Computed values

| compound | symmetry | functional | result | experiment |
|---|---|---|---|---|
| Ta5W4Ru | No. 123 | r²SCAN | DOS at EF with SOC 0.46 per eV per atom; cohesion energy calculated with SO coupling 7.61 eV/atom | - |
| HfTiSi2 | Pmn21 | r²SCAN | ΔEf -0.82 eV/atom | - |
| (NH4)2PdBr6 | No. 225 | r²SCAN+rVV10 | volume 15.8 Å3/atom | - |
| MgAu2Zn6 | No. 12 | r²SCAN | calculated bandgap energy 0.00 eV | - |
| Rb2O2 | No. 64 | r²SCAN | ΔEf -1.12 eV/atom | Rb2O2 (Immm): formation enthalpy -1.223 eV/atom (298 K) |
| Sr2Zn3Si | No. 69 | r²SCAN | elastic constant C11 52.5 GPa; elastic constant C12 31.2 GPa; elastic constant C13 27.8 GPa; elastic constant C22 99.1 GPa; elastic constant C23 27.8 GPa; elastic constant C33 100 GPa | - |
| Au3In2Sb | No. 63 | r²SCAN | absorption cross section per unit volume of a small sphere in water from 400 to 700 nm 13 μm²/μm³; absorption cross section per unit volume of a small sphere in water from 700 to 1350 nm 2.5 μm²/μm³ | - |
| K4Y3BiO8 | No. 166 | r²SCAN + spin-orbit coupling | VB spin splitting 0.00 meV; spin-splitting parameter α of the valence band 0.00 eV Å; SOC-induced conduction-band spin splitting 0.00 meV; spin-splitting coefficient αCB 0.00 eV Å | - |
| CrRuGa | No. 107 | r²SCAN | colour parameter L* 79; redness (a*) 1; CIELAB b* 1; C* (CIELAB color) 1 | - |
| CeAgP4O12 | No. 14 | r²SCAN+U | bulk-to-shear modulus ratio 1.72; longitudinal elastic wave velocity (vl) 4.83 km s⁻¹; vt 2.76 km s⁻¹; average sound speed v_avg 3.07 km s⁻¹; Debye temperature TD 384 K; κL,min 1.0 W/m-K | - |
| C18H36La2O18S6 | P-1 | r²SCAN+rVV10 shifted to the HSE06 gap | direct absorption edge (α = 1 μm⁻¹) 5.45 eV; calculated offset of the absorption onset above the band gap 0.30 eV; direct absorption edge (α = 10 μm⁻¹) 6.40 eV; direct contribution to the absorption coefficient at 589 nm 0.00 per μm; theoretical maximum power conversion efficiency of a 0.5 μm thick solar cell from direct absorption 0.0 % | - |
| SrCmI4 | No. 15 | r²SCAN+rVV10 | nearest-neighbour distance d(Cm–I) 3.23 Å; shortest Sr–I bond length 3.31 Å | - |
| NaPu2F7 | R-3m | r²SCAN | E(VB) − E(VB−1) in the spin channel of the valence-band maximum 0.00 eV | - |
| ThCrB4 | No. 55 | r²SCAN | elastic constant C44 209 GPa; elastic constant C55 212 GPa; elastic constant C66 198 GPa | - |
| Pd2AgSi4 | R-3m | r²SCAN | palladium 4d density of states at the Fermi energy per eV per palladium atom 0.16; silver 4d density of states at the Fermi energy per eV per silver atom 0.098; silicon 3p density of states at the Fermi energy per eV per silicon atom 0.33 | - |
| Mg6AgIn5 | No. 65 | r²SCAN | calculated bandgap energy 0.00 eV | - |
| Ta6MnGa | No. 200 | r²SCAN | tantalum site moment -0.19 μB; manganese site moment 3.00 μB | - |
| RbLiNpBr5 | No. 15 | r²SCAN+U | volume 37.3 Å3/atom | - |
| Rh2TiSb | No. 139 | r²SCAN | free-carrier plasma frequency 2.95 eV; rms Fermi velocity ⟨v_F²⟩^(1/2) 3.37 ×10⁵ m/s; figure of merit ρ0λ 21.9 ×10⁻¹⁶ Ω m²; ωp,min 2.71 eV; maximum plasma frequency 3.37 eV; ρ0λ along the best axis 20.2 ×10⁻¹⁶ Ω m² | - |
| Pb2CuPuS5 | No. 36 | r²SCAN | per-atom electron population of the occupied Pb(6s) states 1.9; EF-referenced center of mass of the occupied Pb 6s partial DOS -7.02 eV; per-atom electron population of the occupied Pb(6p) states 1.4; per-atom electron population of the occupied Cu(3d) states 9.5; EF-referenced center of mass of the occupied Cu 3d partial DOS -2.42 eV; per-atom electron population of the occupied Pu(6d) states 2.5 | - |
| CsAuTe3 | C2/c | r²SCAN+rVV10 | effective mass of holes in the [101] direction 0.25 m_0; hole effective mass along [010] 0.92 m_0; mh* at 8° from [10−1] 1.7 m_0 | - |
| MnCoZnGa | No. 121 | r²SCAN | product of resistivity and electron mean free path along the least favourable axis 25.1 ×10⁻¹⁶ Ω m²; degree of transport spin polarisation 36 % | - |
| Ca2MgGa2 | No. 12 | r²SCAN | product of resistivity and electron mean free path along the least favourable axis 25.1 ×10⁻¹⁶ Ω m² | - |
| AlNbCl8 | Cmcm | r²SCAN+rVV10 | me* (DOS) 8.6 m_0; effective density of states in the conduction band at room temperature 6.3e+20 per cm³; energy separation between the two lowest conduction bands 0.00 eV; mh* 4.5 m_0; hole DOS mass mdh 5.9 m_0; Nv at room temperature 3.6e+20 per cm³ | - |